Calculated properties

Within DFT (PBEsol), NiAsSe (space group No. 198) is found to have a density of states N(E) averaged over approximately EF ± 0.4 eV of 0.477 states/eV per atom, a VRH shear modulus G of 63.10 GPa, an isotropic Young's modulus in the Voigt–Reuss–Hill (VRH) scheme of 161.2 GPa, a C11 of 227.8 GPa, a C12 of 67.00 GPa and a C44 of 53.63 GPa.

α-Zr (space group No. 194) was studied in DFT-LDA (remark: doubtful), where its average Fermi velocity equals 2.910 10⁵ m/s.